Simulation summary

[PBE0-D3(BJ)] gas-phase reaction Pt(mmp)2 → Pt(mmp) + mmp, mmp: 1-methoxy-2-methyl-2-propoxo: r_min(Pt–O), leaving ligand, reactant = 1.997 Å, longest platinum-oxygen distance to the departing ligand in the reactant = 2.017 Å, total Mayer-Wiberg bond order to the leaving ligand = 0.87, q_Bader(LG), reactant (LG = leaving group) = -0.45 e, ΔE_elec for dissociation into unrelaxed fragments = 463 kJ mol⁻¹
[r2SCAN] BaTiO3 in P4mm, (100) surface, tetragonal perovskite structure, 15.9 Å slab, relaxed in the 1×1 cell, cut between atomic planes 1.99 Å apart, with Ti and O outermost on one side and Ba and O on the other, on the side cut with Ti and O outermost, for the O atom 2.02 Å below the outermost atom (remark: in r2SCAN the structure is unstable, or nearly so, even before it's strained; may depend on the slab's thickness): vertical shift from the bulk lattice site (positive towards the vacuum) = 0.01 Å, in-plane displacement from the bulk position = 0.03 Å, partial charge from Bader analysis = -1.27 e, d_min(O-Ti) = 1.867 Å
[PBEsol on r2SCAN geometries] Ti in P6_3/mmc, #194, Si diffusion via vacancies, on Ti's site, paired with a vacancy of Ti (remark: not checked against measurements): migration energy in the (001) plane = 1.12 eV, upper bound on the barrier to 3D long-range migration, Em = 1.43 eV, peak energy of the highest impurity–vacancy exchange step, measured from the most strongly bound impurity–vacancy pair = 1.12 eV, solute–vacancy binding energy (positive = attractive) = 0.05 eV
[r2SCAN+rVV10] pristine surface of amorphous InGaZnO4, Cl atom (bonded to Si; Cl-Si 2.19 Å) of intact adsorbed Si2Cl6, coverage 0.86 per nm² (remark: one small patch, and a learned potential made the glass; at best metastable, as a reacted form is lower): z − z(top heavy atom of the adsorbate-free surface) = 1.4 Å
[r2SCAN+rVV10] initially bare m-HfO2(-111) after substitution of 6.9 O/nm² by 2 Cl per O removed, 1.31 nm² cell (remark: a rebuilt layer, which a real surface needn't reach; from a provisional projection): mean ICOHP per Cl-Hf bond, added Cl with 1 Hf neighbors = -5.92 eV, ICOBI bond index of the Cl–Hf bonds, averaged over added Cl with Hf coordination number 1 = 1.07
[ωB97M-V/SMD//B3LYP-D4 with no outer waters] aqueous half-reaction [MoCl(OH)3(H2O)2] + H⁺ + e⁻ ⇌ [MoCl(OH)2(H2O)3] (remark: this method missed its lab check; the method's mean absolute error on like measurements is 0.49 V): standard reduction potential vs. SHE = -0.26 V
[HSE06] Zr-doped wurtzite AlN with Zr on 6.25% of cation sites and charge-compensating vacancies on 2.08% of cation sites, stress-free, one quasi-random Al44Zr3N48 cell, single domain (remark: the same calculation in r2SCAN+rVV10 missed its lab check): piezoelectric charge coefficient (d33) = 9.1 pm/V, piezoelectric charge coefficient (d31) = -3.2 pm/V, piezoelectric charge coefficient (d15) = -2.5 pm/V, d33,f of a substrate-clamped film along the c axis = 6.79 pm/V
[BEEF-vdW on rescaled rev-vdW-DF2 geometries] I_Al in IrAl(110) (top surface layer, Al/Ir-terminated), I relaxes off the site (remark: the same calculation in rev-vdW-DF2 missed its lab check on pure metals): substitution energy of I for Al (I referenced to gas-phase HI minus ½ H2, Al to solid Al) = 1.16 eV, segregation energy relative to the equivalent site 4.4 Å below the surface (negative if this site is favored) = -6.21 eV
[PBEsol on rescaled r2SCAN geometries] Al2Cu in I4/mcm, #140, free-standing (110) slab, 3.96 nm thick,, 37 atomic layers, both faces Al-terminated and cut 1.35 Å above the next Al layer: N(EF) = 0.352 states/(eV atom)
[scalar-relativistic MP2] an isolated pair of neutral N and Sn atoms, lowest electronic state found, relative to the separate atoms (remark: not checked against measurements): potential energy of interaction with the atoms 1 Å apart = 57.39 eV, potential energy of interaction with the atoms 1.1 Å apart = 35.08 eV, potential energy of interaction with the atoms 1.2 Å apart = 20.42 eV, potential energy of interaction with the atoms 1.3 Å apart = 10.92 eV, potential energy of interaction with the atoms 1.4 Å apart = 4.923 eV, potential energy of interaction with the atoms 1.5 Å apart = 1.292 eV
[HSE06-D3(BJ)//r2SCAN+rVV10] Cu2O(100) with bridging OH at an areal density of 5.6/nm², standing in for copper's native oxide, reaction [C6H6N]* + MoCl5 → Cl* + [C6H6N]MoCl4 at a full inhibitor layer of aniline (bound by aniline + OH* → C6H6N* + H2O; 4.2 per nm²), less one molecule per cell,, 1.43 nm² cell (remark: not checked against measurements; its electronic state is in doubt): ΔE_rxn (separated reactants → adsorbed products) = -0.87 eV
[transition-state theory on HSE06-D3(BJ)//r2SCAN+rVV10] a-MoO3 surface (4.1 OH nm⁻²) representing the native oxide of molybdenum, Hf(NO3)4 adsorbed, 1.46 nm² cell (remark: not checked against measurements; one patch of a glass that a learned potential made): Arrhenius activation energy of molecular desorption at 250 °C = 0.77 eV, common logarithm of k_des in s⁻¹ for the molecularly adsorbed species leaving intact at 150 °C = 10.5, common logarithm of k_des in s⁻¹ for the molecularly adsorbed species leaving intact at 250 °C = 12.3
[PBE0-D3(BJ)] gas-phase reaction [SnBr4]2 → 2 SnBr4 (remark: the dimer is a loose pair): dissociation enthalpy ΔH at 298 K = 17.1 kJ mol⁻¹, reaction entropy at 298 K and 1 bar = 143 J/(mol K)
[DD-PBE0 on HSE06 geometries] wurtzite GaN in P63mc, interstitial F, charge 0, spin 1/2, about Cs symmetry, nucleus: Ga with 4 N at 1.93 to 1.95 Å, 4.1 Å from the atom with the most spin, mean of 2 alike (remark: this charge is never the stable one): spin-up minus spin-down electron count in the atom's Voronoi cell = 0.003 electrons
[LAK + defect scattering theory] CoSi in P2_13, #198, substitutional Mg on the Si site (Mg_{Si}) (remark: not checked against measurements; only the initial slope, as a whole at.% may add far less; may not be converged with the cell's size): specific residual resistivity (dilute limit) = 455 μΩ cm per at.%
[r2SCAN+rVV10 + transition-state theory with a kT/h prefactor] Si3≡Si• dangling bond near the HfSiO4/Si(001) interface, 0.6 Å into the Si from interface 1, the upper (001) face of Si against HfSiO4, total charge 0, reaction: Si• + HF → Si-F + H (remark: one path at one site in one model; the released atom ends up bonded, not free; more than one step, with one saddle converged; not checked against measurements): log10 of the zero-point-energy-corrected forward reaction frequency in Hz (s⁻¹) at 125 °C = -1.0, log10 of the zero-point-energy-corrected forward reaction frequency in Hz (s⁻¹) at 400 °C = 4.9, base-10 logarithm of the reverse rate constant (s⁻¹) including zero-point energy at 125 °C = 6.2, base-10 logarithm of the reverse rate constant (s⁻¹) including zero-point energy at 400 °C = 9.2